[DFT (PBEsol)] MoSe6Te2W3 (Imm2), neutral Mo-on-W antisite (next to 6 Se), 24-atom cell, from the pure elements (remark: doubtful: it includes the strain energy of another functional's geometry): formation energy = -0.36 eV
[DFT (PBEsol)] Cu2HfSe3 (copper hafnium selenide) (C2/m): mean electron effective mass = 0.88 m_e